Simulation summary

ScHfZn2 (P4/mmm), (110) surface, 4.6 Å film | HSE06 hybrid DFT | theoretical bandgap 0.00 eV
Ba3CaRh8In4 (R-3m) | r2SCAN meta-GGA | density of states within about 0.4 eV of the Fermi energy 0.679 states/eV per atom | mixing energy relative to BaRh2In and CaRh2In in the R-3m structure 7.315 meV/atom
TaNbW4 (P-3m1) | DFT-LDA (remark: doubtful: it includes the strain energy of another functional's geometry) | formation energy from the elements -0.07 eV per atom
stillwellite-type BaBAsO5, neutral B self-interstitial (B_{i}), 24-site supercell, all Δμ = 0 relative to the elemental phases | MACE-MPA-0 (machine-learned potential) | formation energy -0.55 eV
RbAgH2Br4 (I222), (100) surface, 9.2 Å film | HSE06 hybrid DFT | ionization potential (IP) 6.25 eV
(110)-oriented Sc4PdGa3 surface (P4/mmm), film thickness 11.7 Å | r2SCAN meta-GGA | ⟨d_NN⟩ 2.839 Å | film thickness measured between the outermost atomic centers 9.744 Å | min. internuclear distance 2.637 Å
ThCr2Si2-type BaRh2As2 (I4/mmm), (101) surface, 7.7 Å film | r2SCAN meta-GGA | density of states within about 0.2 eV of the Fermi energy 0.281 states/eV per atom
HoTlS2 (R-3m) | WC (remark: not the ground state) | theoretical bandgap 0.00 eV
In2HfSiO7 (Cm) | DFT-LDA (remark: doubtful: it includes the strain energy of another functional's geometry) | formation energy from the elements -2.65 eV per atom
Cd3Hg2ZnSe6 (Pm), I-on-Se substitution (I_{Se}) (site 5 of 6), 1-in-12 replacement | r2SCAN+D3(BJ) | theoretical largest E_g near the Fermi energy 0.417 eV | theoretical gap between the highest occupied and lowest unoccupied levels 0.000 eV
BaSbAs (P21/m), Sr-on-Ba substitution (Sr_{Ba}), 1-in-8 replacement | DFT (PBEsol) | density of states within about 0.4 eV of the Fermi energy 0.320 states/eV per atom
SrIr4Ga2Ge4, (001) film, ca. 9 Å thick, in the ordered crystal's own setting | mBEEF | density of states within about 0.2 eV of the Fermi energy 0.410 states/eV per atom
wolframite-type InVO4 (P2/c), Ru-on-In substitution (Ru_{In}), 1-in-8 replacement | r2SCAN meta-GGA | net magnetic moment of the simulation cell (spin only) 1 μB | largest single-site spin moment (m_max) 0.717 μB
InSiTe3 (P-31m) | r2SCAN+rVV10 | cell length a 7.085 Å | lattice constant c 7.184 Å
Y8O5N (C222) | MACE-MPA-0 (machine-learned potential) | bulk modulus 110 GPa
K4V2O7 (C2/m) | HISS | theoretical largest E_g near the Fermi energy 6.048 eV | theoretical gap between the highest occupied and lowest unoccupied levels 6.048 eV